DFT results

When NiSbSe4 (C2/m) (at 1 GPa) is calculated with HSE, the calculated E<sub>g</sub> is 0.00 eV.